Calculated properties

crystal, space group, functional, remark, result
Rb13Fe17O32, C2, r²SCAN+U, -, enthalpy of formation -1.72 eV per atom
niobium nitride (Nb3N2), #167, DFT-r2SCAN, -, magnetic moment 0.00 μ_B/atom
copper oxide (Cu3O4), #2, r²SCAN+rVV10, -, atomic volume 10.8 Å³ per atom
Y2Sc3Ni3 intermetallic, #63, DFT-r2SCAN, -, atomic volume 20.4 Å³ per atom
strontium neodymium osmium oxide (Sr2NdOsO6), #12, DFT-r2SCAN, 4f moments left out, magnetic moment 0.00 μ_B/atom
Ti3Sn, Cmcm, DFT-r2SCAN, -, magnetic moment 0.00 μ_B/atom
HfNbMn3Zn intermetallic, #186, DFT-r2SCAN, -, K_0 108 GPa
uranium nitride (U3N5), #43, DFT-r2SCAN, -, highest magnetic moment on any atom 0.94 μ_B; spontaneous magnetization 0.31 T; energy by which FM order is favored over the best competing order 5 meV per magnetic atom